| compound | system | theory | remark | initial-state In 3d binding-energy shift caused by the defect (one atom 2.8 Å from the defect's centre) [eV] | initial-state O 1s binding-energy shift caused by the defect (one atom 2.9 Å from the defect's centre) [eV] | initial-state O 1s binding-energy shift caused by the defect (one atom 3.0 Å from the defect's centre) [eV] | initial-state In 3d binding-energy shift caused by the defect (one atom 3.0 Å from the defect's centre) [eV] | initial-state O 1s binding-energy shift caused by the defect (one atom 3.1 Å from the defect's centre) [eV] | initial-state Hf 4f binding-energy shift caused by the defect (one atom 3.3 Å from the defect's centre) [eV] |
|---|---|---|---|---|---|---|---|---|---|
| amorphous HfO2 on amorphous In3GaZn2O8 | interstitial H (charge +1; 3.2 Å into the amorphous In3GaZn2O8 from the interface; nearest its centre are H at 0.0 Å, O at 1.0 Å and O at 1.6 Å) in a stack | PBEsol on HSE06 geometries | atoms' shifts narrowly missed their lab check; one small model of the interface | 0.24 | 0.25 | 0.13 | 0.19 | 0.16 | 0.14 |